We ran a calculation of effective masses (r2SCAN on HSE06's structure, without spin-orbit coupling) on ordered Ba0.5Sr0.5O (R-3m) and found that its m_h* along the lightest direction is 1.90 m_e, its m_h* along the heaviest direction is 2.02 m_e, its separation ΔE between the top valence band and the next lower band at the hole band edge is 0.03 eV, its smallest vertical gap to the next band up among states near the conduction band edge is 3.23 eV, its smallest energy separation to the next band among states near the valence band maximum is 0.00 eV and its magnitude of the exchange splitting of the conduction band edge is 0.00 eV.

When Na2LiSb (F-43m) is calculated with DFT (PBE), the magnetic moment per atom is 0.0 μB/atom.

When HgNbS2 (P-6m2) (wavelength: 633, thickness: 10) is calculated with r2SCAN meta-GGA, the lowest principal plasma energy is 1.74 eV, the ratio of the second-largest to the largest principal plasma energy is 1, the spectral width of the transparent region above the lowest plasmon frequency is 0.09 eV, the optical reflectance for 633 nm light is 27 %, the plasmonic figure of merit −ε′/ε″ at 633 nm is 0.00 and the lightness L* is 61.

When Li3Al (I4/mmm) is calculated with DFT (PBEsol), the magnetic moment per atom is 0.0 μB/atom.